[detailed balance with unit sticking on RPBE//rev-vdW-DF2] PhEt adsorbed on Ru(10-15), PhEt: ethylbenzene (remark: the same calculation in rev-vdW-DF2 missed its lab check on binding energies): log10 of the desorption rate constant in s⁻¹ (200 °C) = 10.3, log10 of the desorption rate constant in s⁻¹ (300 °C) = 11.7, log10 of the desorption rate constant in s⁻¹ (400 °C) = 12.6
[detailed balance with unit sticking on optB88-vdW//rev-vdW-DF2] Al(CH3)3 adsorbed on the Mo (321) facet (remark: the same calculation in rev-vdW-DF2 missed its lab check on binding energies; some starts fell apart, so it may be short-lived): log10 of the desorption rate constant in s⁻¹ (200 °C) = -6.7, log10 of the desorption rate constant in s⁻¹ (300 °C) = -2.4, log10 of the desorption rate constant in s⁻¹ (400 °C) = 0.6